Computed values

| compound | space group | method | total magnetic moment per atom [μ_B/atom] |
|---|---|---|---|
| tetragonal AlIr4RhY2B2 | P4/mbm, #127 | r²SCAN | 0.0 |
| RbB3O5 | Fdd2 | GGA-PBE | 0.0 |
| orthorhombic SnRb2Br4 | Cmce, #64 | r2SCAN+rVV10 | 0.0 |
| tetragonal Pd3Ni2Rb5F15 | P4/mmm, #123 | r2SCAN+U | 0.0 |
| cubic BiMg7 | Fm-3m, #225 | r2SCAN+rVV10 | 0.0 |
| MnS2 | P21/m | GGA-PBE | 0.0 |
| tetragonal Fe2YSrO5 | P4/mmm, #123 | r²SCAN | 0.0 |
| orthorhombic Pt2LaSi | Amm2, #38 | r²SCAN | 0.0 |